CaZn2GaSi, film, in (100) orientation,, around 8 Å in thickness, indices relative to the ordered structure's axes; DFT (PBEsol) (remark: doubtful); near-Fermi-level density of states (DOS, window half-width ≈ 0.2 eV) 0.312 states/eV per atom
Ti2C (I41/amd), Zn substituting for Ti, 1 in 16; DFT (r2SCAN); energy of substitution 2.44 eV